Simulation summary

Ta3VB8 (space group No. 191) | DFT-r2SCAN | 5d orbital population per Ta atom (occupied states): 3.9 | mean energy of the filled tantalum 5d states measured from the Fermi level: -5.06 eV | 3d orbital population per V atom (occupied states): 3.9 | mean energy of the filled vanadium 3d states measured from the Fermi level: -3.32 eV | 2p orbital population per B atom (occupied states): 2.5 | mean energy of the filled boron 2p states measured from the Fermi level: -6.71 eV
CaLaSn4 (space group No. 63) | DFT-r2SCAN | 5d orbital population per La atom (occupied states): 2.3 | mean energy of the filled lanthanum 5d states measured from the Fermi level: -2.60 eV | 4f orbital population per La atom (occupied states): 0.2 | mean energy of the filled lanthanum 4f states measured from the Fermi level: -1.24 eV | 5s orbital population per Sn atom (occupied states): 1.5 | mean energy of the filled tin 5s states measured from the Fermi level: -7.08 eV
Ca3MnNb3N8 (space group No. 166) | DFT-r2SCAN | zz component of the Ca electric-field-gradient tensor in its principal axis system: -3.66 ×10²¹ V/m² | EFG asymmetry (Ca): 0.01 | magnitude of e²qQ/h at the Ca site: 3.61 MHz | maximum calcium nuclear quadrupole resonance (NQR) frequency: 0.774 MHz | zz component of the Mn electric-field-gradient tensor in its principal axis system: -1.98 ×10²¹ V/m² | EFG asymmetry (Mn): 0.00
BaAgPb2F8 (space group No. 2) | DFT-r2SCAN | volume per atom: 17.4 Å^3/atom
Ca2LaBiO6 (space group No. 148) | DFT-r2SCAN | volume per atom: 15.4 Å^3/atom
BaBON (space group P21/c) | DFT-r2SCAN | bulk modulus divided by modulus of rigidity: 2.29 | P-wave velocity VP: 4.88 km s⁻¹ | transverse speed of sound: 2.56 km s⁻¹ | average sound speed v_avg: 2.86 km s⁻¹ | Debye temperature TD: 346 K | κL,min: 0.92 W/mK
Zn3TeO6 (space group No. 15) | DFT-r2SCAN | elastic constant C44: 73.3 GPa | elastic constant C55: 43.2 GPa | elastic constant C66: 30.7 GPa | elastic constant C15: -2.2 GPa | elastic constant C25: 16.0 GPa | elastic constant C35: -22.0 GPa
C-type InP3O9 (space group Cc) | DFT-r2SCAN | B0: 51 GPa
FeNi2ZnC (space group No. 123) | DFT-r2SCAN | 2p orbital population per C atom (occupied states): 3.6 | mean energy of the filled carbon 2p states measured from the Fermi level: -5.66 eV
Rb2Ti3O7 (space group No. 11) | DFT-r2SCAN | electron mass parallel to the b-axis: 1.7 m_e | effective electron mass at 4° to the a direction: 30 m_e
HfMoAs4 (space group No. 8) | DFT-r2SCAN | B0: 128 GPa
CdSb2 (space group Pna21) | DFT-HSE06 | calculated band gap: 1.24 eV